r2SCAN+U gives ZnNi3O6 (R3) a calculated density of 6.08 g cm⁻³.
PBE gives TaTl₃S₄ (P6₃) a ΔE_f of -0.71 eV atom⁻¹.
r2SCAN+U predicts that BiFeO₃ (bismuth ferrite) (Cc) has a ΔE_f of -1.53 eV atom⁻¹.
r2SCAN+U fit to orders, Monte Carlo gives MnPtF6 (R-3) (transition: Néel) a T_N from exchange constants fitted to spin-configuration energies of 17 K.
r2SCAN gives GaY₂As (Cmcm) a calculated density of 5.46 g cm⁻³, a decomposition energy (negative if stable) of 15 meV per atom, a cohesive energy (E_coh) of 4.76 eV atom⁻¹ and a density of states at the Fermi level of 0.38 per eV per atom.
PBE gives Cu₂PrO₄ (C2/c) (remark: 4f levels left out) a calculated E_gap of 0.00 eV.
r2SCAN gives BePd₃Ca₂ (R3̄m) a mean atomic volume of 17.6 Å^3/atom.
PBE predicts that CoCaSi₂O₆ (C2/c) has a calculated E_g^dir of 0.50 eV.